Simulation summary

compound & symmetry & system & functional & calculated direct gap E_g,dir [eV] & lab value \\
\hline
CdS & - & (11-20) film, about 8 Å thick, with Te for the outermost S & HSE06@PBE & 2.555 & - \\
zinc-blende GaSb & #216 & (110) facet, 13.0 Å thick & HSE06@PBE & 1.286 & bulk GaSb (zincblende, F-43m): band gap = 0.67 eV (300 K) \\